Calculated properties

NbVCu2Ge4 (P4mm) | DFT (r2SCAN) | Nb 4d orbital occupancy per atom: 4.5 | centroid of the occupied Nb 4d PDOS (E_F = 0): -2.82 eV | V 3d orbital occupancy per atom: 4.1 | centroid of the occupied V 3d PDOS (E_F = 0): -1.93 eV | Cu 3d orbital occupancy per atom: 9.7 | centroid of the occupied Cu 3d PDOS (E_F = 0): -3.82 eV
Cs2CeSnS4 (P2/m, #10) | r²SCAN+rVV10 | Cs 5p orbital occupancy per atom: 6.0 | barycentre of the filled part of the Cs 5p band referenced to the valence band edge E_v: -9.03 eV | Ce 5d orbital occupancy per atom: 2.1 | Ce 4f orbital occupancy per atom: 1.0 | barycentre of the filled part of the Ce 4f band referenced to the valence band edge E_v: -1.37 eV | Sn 5s orbital occupancy per atom: 1.9
K3Nb3O6(BO3)2 (P-62m, #189) | DFT (r2SCAN) | K 3p orbital occupancy per atom: 6.0 | barycentre of the filled part of the K 3p band referenced to the valence band edge E_v: -11.38 eV | Nb 4d orbital occupancy per atom: 2.5 | barycentre of the filled part of the Nb 4d band referenced to the valence band edge E_v: -3.66 eV | B 2p orbital occupancy per atom: 1.1 | barycentre of the filled part of the B 2p band referenced to the valence band edge E_v: -4.33 eV
Ni2CuBi4 (Cmcm) | r²SCAN+rVV10 | Bi 6p orbital occupancy per atom: 3.2 | centroid of the occupied Bi 6p PDOS (E_F = 0): -3.26 eV
Ba2Al7Ge (P-4m2) | DFT (r2SCAN) | Ge 4p orbital occupancy per atom: 2.9 | centroid of the occupied Ge 4p PDOS (E_F = 0): -3.29 eV
KTi8O16 (P-1) | r²SCAN+U | K 3p orbital occupancy per atom: 6.0 | centroid of the occupied K 3p PDOS (E_F = 0): -14.25 eV | Ti 3d orbital occupancy per atom: 1.9 | centroid of the occupied Ti 3d PDOS (E_F = 0): -6.13 eV | O 2p orbital occupancy per atom: 4.9 | centroid of the occupied O 2p PDOS (E_F = 0): -5.43 eV
C14H19BO4 (P21, #4) | r²SCAN+rVV10 | O 2p orbital occupancy per atom: 4.5 | barycentre of the filled part of the O 2p band referenced to the valence band edge E_v: -3.05 eV
C9H17CoN6 (P-1, #2) | r²SCAN+rVV10 | H 1s orbital occupancy per atom: 0.7 | barycentre of the filled part of the H 1s band referenced to the valence band edge E_v: -5.17 eV
ScMg3In (R3m, #160) | DFT (r2SCAN) | Sc 3d orbital occupancy per atom: 2.1 | centroid of the occupied Sc 3d PDOS (E_F = 0): -1.23 eV | In 5s orbital occupancy per atom: 1.5 | centroid of the occupied In 5s PDOS (E_F = 0): -5.89 eV | In 5p orbital occupancy per atom: 3.4 | centroid of the occupied In 5p PDOS (E_F = 0): -2.51 eV
Sc2FeNiC (P4/mmm, #123) | DFT (r2SCAN) | C 2p orbital occupancy per atom: 3.5 | centroid of the occupied C 2p PDOS (E_F = 0): -3.48 eV
Ba4Sn3MoO12 (I4/mmm, #139) | r²SCAN+U | Ba 5p orbital occupancy per atom: 5.9 | barycentre of the filled part of the Ba 5p band referenced to the valence band edge E_v: -11.68 eV | Sn 5s orbital occupancy per atom: 0.6 | barycentre of the filled part of the Sn 5s band referenced to the valence band edge E_v: -8.02 eV | Sn 5p orbital occupancy per atom: 0.9 | barycentre of the filled part of the Sn 5p band referenced to the valence band edge E_v: -5.32 eV
Y4W2Al3C3 (C2/c, #15) | DFT (r2SCAN) | C 2p orbital occupancy per atom: 3.2 | centroid of the occupied C 2p PDOS (E_F = 0): -3.43 eV
Rb2TcCl5F (I4mm, #107) | r²SCAN+rVV10 | F 2p orbital occupancy per atom: 5.6 | barycentre of the filled part of the F 2p band referenced to the valence band edge E_v: -3.65 eV
C4H8AgFN8 (P-1, #2) | r²SCAN+rVV10 | Ag 4d orbital occupancy per atom: 9.8 | barycentre of the filled part of the Ag 4d band referenced to the valence band edge E_v: -1.94 eV | C 2p orbital occupancy per atom: 2.0 | barycentre of the filled part of the C 2p band referenced to the valence band edge E_v: -5.96 eV | N 2p orbital occupancy per atom: 4.0 | barycentre of the filled part of the N 2p band referenced to the valence band edge E_v: -4.85 eV
Ir2In2Ga (Immm) | DFT (r2SCAN) | Ir 5d orbital occupancy per atom: 8.1 | centroid of the occupied Ir 5d PDOS (E_F = 0): -2.90 eV | In 5s orbital occupancy per atom: 1.0 | centroid of the occupied In 5s PDOS (E_F = 0): -6.15 eV | In 5p orbital occupancy per atom: 2.0 | centroid of the occupied In 5p PDOS (E_F = 0): -4.00 eV
Cu5SiSb (P4/mmm, #123) | DFT (r2SCAN) | Sb 5p orbital occupancy per atom: 4.1 | centroid of the occupied Sb 5p PDOS (E_F = 0): -4.35 eV
Ti8CuBi2 (C2/m, #12) | DFT (r2SCAN) | Bi 6p orbital occupancy per atom: 3.8 | centroid of the occupied Bi 6p PDOS (E_F = 0): -4.00 eV
YIrGe (P4/nmm, #129) | DFT (r2SCAN) | Y 4d orbital occupancy per atom: 2.1 | centroid of the occupied Y 4d PDOS (E_F = 0): -2.44 eV | Ir 5d orbital occupancy per atom: 8.0 | centroid of the occupied Ir 5d PDOS (E_F = 0): -3.21 eV | Ge 4s orbital occupancy per atom: 1.4 | centroid of the occupied Ge 4s PDOS (E_F = 0): -9.43 eV
Y10PdCd3 (P63/mmc, #194) | DFT (r2SCAN) | Y 4d orbital occupancy per atom: 2.1 | centroid of the occupied Y 4d PDOS (E_F = 0): -1.20 eV | Pd 4d orbital occupancy per atom: 9.2 | centroid of the occupied Pd 4d PDOS (E_F = 0): -4.04 eV | Cd 4d orbital occupancy per atom: 9.9 | centroid of the occupied Cd 4d PDOS (E_F = 0): -8.79 eV
TaCo4Au (F-43m, #216) | DFT (r2SCAN) | Ta 5d orbital occupancy per atom: 4.2 | centroid of the occupied Ta 5d PDOS (E_F = 0): -3.10 eV | Co 3d orbital occupancy per atom: 7.8 | centroid of the occupied Co 3d PDOS (E_F = 0): -2.90 eV | Au 5d orbital occupancy per atom: 9.6 | centroid of the occupied Au 5d PDOS (E_F = 0): -5.61 eV
C19H14F3OP (P-1) | r²SCAN+rVV10 | O 2p orbital occupancy per atom: 5.0 | barycentre of the filled part of the O 2p band referenced to the valence band edge E_v: -1.43 eV | F 2p orbital occupancy per atom: 5.3 | barycentre of the filled part of the F 2p band referenced to the valence band edge E_v: -5.43 eV
SnP2O6 (Cc, #9) | DFT (r2SCAN) | O 2p orbital occupancy per atom: 4.9 | barycentre of the filled part of the O 2p band referenced to the valence band edge E_v: -4.05 eV
Cm(OH)2Br (P21/m, #11) | DFT (r2SCAN) | Cm 6d PDOS per atom integrated over occupied states: 1.2 | center of gravity of occupied Cm 6d states relative to the valence band edge E_v: -3.01 eV | Cm 5f PDOS per atom integrated over occupied states: 7.1 | center of gravity of occupied Cm 5f states relative to the valence band edge E_v: -1.00 eV | O 2p orbital occupancy per atom: 4.9 | barycentre of the filled part of the O 2p band referenced to the valence band edge E_v: -3.27 eV
K3Ba2NpSe6 (C2/m, #12) | r²SCAN+rVV10 | K 3p orbital occupancy per atom: 6.0 | barycentre of the filled part of the K 3p band referenced to the valence band edge E_v: -13.19 eV | Ba 5p orbital occupancy per atom: 6.0 | barycentre of the filled part of the Ba 5p band referenced to the valence band edge E_v: -12.12 eV | Np 6d orbital occupancy per atom: 2.5 | Np 5f orbital occupancy per atom: 3.9